Simulation summary

lithium calcium germanate (100) (space group No. 121), d_slab = 5.1 Å
functional: PBE
remark: doubtful: it includes the strain energy of another functional's geometry
surface energy: 0.9 J/m^2

Ga2AlSb3 (gallium aluminum antimonide) (space group No. 44), (010) facet, d_slab = 13.0 Å
functional: PBEsol
surface energy: 0.5 J/m^2

Sc3RuC4 (scandium ruthenium carbide) (space group No. 71), (100) facet, d_slab = 6.6 Å
functional: MACE-MPA-0 (machine-learned potential)
surface energy: 1.6 J/m^2

CaAl2Si2 (calcium aluminum silicide) (space group No. 164), (11-20) facet, d_slab = 8.3 Å
functional: PBE
surface energy: 0.9 J/m^2

CoFe (space group Pm-3m), (110) surface, 11.6 Å film
functional: PBEsol
remark: doubtful: the cells may differ in a second way, such as a distortion that only some of them made, so their differences needn't come from the stated change
surface energy: 1.5 J/m^2

NaLiO4 (sodium lithium oxide) (space group No. 10), (110) facet, d_slab = 10.2 Å
functional: PBE+D3(BJ)
remark: doubtful: it includes the strain energy of another functional's geometry
surface energy: 0.4 J/m^2

TiGeSi (space group Fdd2), (100) surface, 6.1 Å film
functional: PBEsol
surface energy: 2.1 J/m^2

MnZn intermetallic (space group No. 221), (110) facet, d_slab = 6.2 Å
functional: PBE
remark: doubtful: it includes the strain energy of another functional's geometry
surface energy: 1.5 J/m^2

TaV2Nb3N6 (space group P-62m), (10-10) surface, 4.3 Å film
functional: PBE
surface energy: 2.7 J/m^2

CuAl3 intermetallic (space group No. 164), (10-10) facet, d_slab = 4.8 Å
functional: PBEsol
surface energy: 0.8 J/m^2

Co2Cu intermetallic (space group No. 139), (100) facet, d_slab = 3.8 Å
functional: SevenNet-l3i5 (machine-learned potential)
surface energy: 2.2 J/m^2

RhSn intermetallic (space group No. 198), (001) facet, d_slab = 5.1 Å
functional: LDA
surface energy: 1.3 J/m^2

S2Se3Zn5 (100) (space group No. 119), d_slab = 8.0 Å
functional: PBE
surface energy: 0.3 J/m^2

YCoO3 (space group R-3c), (11-20) surface, 10.6 Å film
functional: LDA
surface energy: 1.6 J/m^2

SnPb3C2Ge2 (space group P3m1), (11-20) surface, 4.1 Å film
functional: PBE
surface energy: 0.4 J/m^2

chalcopyrite CdGeP2 (space group I-42d), (110) surface, 8.1 Å film
functional: r2SCAN
remark: doubtful: it includes the strain energy of another functional's geometry
surface energy: 0.7 J/m^2

hafnium zirconate (001) (space group No. 4), d_slab = 15.9 Å
functional: PBE
remark: doubtful: the cells may differ in a second way, such as a distortion that only some of them made, so their differences needn't come from the stated change
surface energy: 2.3 J/m^2

CoAl6 intermetallic (space group No. 139), (100) facet, d_slab = 5.6 Å
functional: EAM (force field)
surface energy: 1.1 J/m^2

Co3Fe2Ni intermetallic (space group No. 25), (110) facet, d_slab = 8.1 Å
functional: PBEsol
surface energy: 2.5 J/m^2

cubic tin(IV) oxide (001) (space group No. 205), d_slab = 10.3 Å
functional: rigid-ion Morse (force field)
surface energy: 2.3 J/m^2

zirconium orthogermanate (010) (space group No. 65), d_slab = 16.7 Å
functional: MACE-MPA-0 (machine-learned potential)
surface energy: 0.9 J/m^2

ZrNiSi2 (zirconium nickel silicide) (space group No. 31), (100) facet, d_slab = 3.8 Å
functional: PBEsol
surface energy: 1.7 J/m^2

CsCl-type CdSc (110), d_slab = 12.3 Å
functional: WC
remark: doubtful: it includes the strain energy of another functional's geometry
surface energy: 1.3 J/m^2

α-Zr (space group P63/mmc), (0001) surface, 12.8 Å film
functional: ADP (force field)
surface energy: 0.9 J/m^2
measured: Zr (α (hcp), P63/mmc): mean surface energy = 1.9 J/m²

anticotunnite sodium monosulfide (001), d_slab = 4.2 Å
functional: PET-OMat-S (machine-learned potential)
surface energy: 0.3 J/m^2

FeSi-type cobalt monosilicide (001), d_slab = 11.0 Å
functional: PW91
remark: doubtful: it includes the strain energy of another functional's geometry
surface energy: 1.8 J/m^2

InGaSb2 (indium gallium antimonide) (space group No. 156), (11-20) facet, d_slab = 8.9 Å
functional: PBEsol
surface energy: 0.4 J/m^2

wolfram (110), d_slab = 6.7 Å
functional: PBEsol
surface energy: 3.7 J/m^2
measured: W (Im-3m): mean surface energy = 2.9 J/m² (crystal-vapor)

alpha-NaFeO2-type potassium bismuth disulfide (10-10), d_slab = 4.8 Å
functional: PBE
surface energy: 0.4 J/m^2

CsKSe (cesium potassium selenide) (space group No. 216), (110) facet, d_slab = 5.7 Å
functional: PBEsol
surface energy: 0.2 J/m^2

Pb2SSe (100) (space group No. 31), d_slab = 8.6 Å
functional: PBE
remark: doubtful: it includes the strain energy of another functional's geometry
surface energy: 0.2 J/m^2

MgZn3O4 (magnesium zinc oxide) (space group No. 156), (11-20) facet, d_slab = 8.2 Å
functional: PBE
surface energy: 1.0 J/m^2